Computed values

Ga5N2P2Sb(11-20) (R3m, #160), 5.5 Å slab by BEEF-vdW -> IP 4.81 eV
monoclinic hafnium(IV) oxide(100) (P21/c, #14), 10.0 Å slab by r2SCAN+SOC -> IP 7.54 eV
NaIrPb2O6 (R3, #146) by DFT (r2SCAN) -> unit cell dimension a 5.668 Å, unit-cell edge length c 14.66 Å
TiIr2In (I4/mmm), neutral Ti-on-Ir antisite, 32-atom cell, from the pure elements by SevenNet-l3i5 (machine-learned potential) -> ΔE_f 0.84 eV